{"compound": "langasite-type La₃Ga₅SnO₁₄", "system": "-2% biaxial strain in the (0001) plane", "method": "HSE06+BSE", "n_BSE(589 nm)": 1.990}
{"compound": "Y₃ScO₆", "space_group": "R-3, #148", "system": "+1.5% uniaxial strain along [0001]", "method": "HSE06+BSE", "n_BSE(589 nm)": 2.059}
{"compound": "rhombohedral LaGaO3", "space_group": "R-3c", "method": "HSE06+BSE", "n_BSE(589 nm)": 2.180}
{"compound": "PbCl2-type CdF₂", "expt.": "CdF2 (C1 (fluorite), Fm-3m): refractive index = 1.56 (at 589 nm)", "method": "HSE06+BSE", "n_BSE(589 nm)": 1.723}
{"compound": "RbCdCl₂Br", "space_group": "P4/mmm, #123", "system": "-1% uniaxial strain along [001]", "method": "HSE06+BSE", "n_BSE(589 nm)": 2.021}
{"compound": "Yb₂O₂S", "space_group": "P-3m1, #164", "system": "at 12 GPa", "method": "HSE06+BSE", "n_BSE(589 nm)": 2.342}
{"compound": "AlN", "space_group": "Fm-3m", "system": "-0.75% uniaxial strain along [001]", "expt.": "unstrained AlN (P63mc): refractive index = 2.11 (at 1550 nm, 300 K)", "method": "HSE06+BSE", "n_BSE(589 nm)": 2.361}
{"compound": "cubic perovskite SrSiO₃", "system": "-0.5% biaxial strain in the (001) plane", "expt.": "unstrained SrSiO3 (monoclinic): refractive index = 1.637 (at 589 nm, larger of two listed indices)", "method": "HSE06+BSE", "n_BSE(589 nm)": 1.978}
{"compound": "LaZnNb₂O₇Cl", "space_group": "P4/mmm, #123", "method": "HSE06+BSE", "n_BSE(589 nm)": 2.199}
{"compound": "ordered Sr₀.₅Ca₀.₅Mg₂O₃", "space_group": "C2/m, #12", "system": "+1.5% biaxial strain in the (001) plane, other dimensions held", "method": "HSE06+BSE", "n_BSE(589 nm)": 1.940}
{"compound": "θ-Al₂O₃", "system": "+1.12% shear strain between [100] and [010]", "expt.": "unstrained Al2O3 (phase not stated): refractive index = 1.76 (mean index)", "method": "HSE06+BSE", "n_BSE(589 nm)": 1.802}
{"compound": "ilmenite-type MgGeO₃", "space_group": "R-3, #148", "system": "-1% uniaxial strain along [0001]", "expt.": "unstrained MgGeO3 (phase not stated): refractive index = 1.759 (at 589 nm, greatest principal value)", "method": "HSE06+BSE", "n_BSE(589 nm)": 1.923}
{"compound": "GaAl4N5", "space_group": "I4/m", "system": "-4.5% uniaxial strain along [100], other dimensions held", "method": "HSE06+BSE", "n_BSE(589 nm)": 2.369}
{"compound": "ZnSc₂SnO₆", "space_group": "R3, #146", "method": "G0W0+BSE", "n_BSE(589 nm)": 2.153}
{"compound": "Ca₂PbO₄", "space_group": "I4/mmm, #139", "system": "on the lattice of Ca2ZrO4", "method": "G0W0+BSE", "n_BSE(589 nm)": 2.124}
{"compound": "Ac2O3", "space_group": "P-3m1", "method": "HSE06+BSE", "n_BSE(589 nm)": 2.186}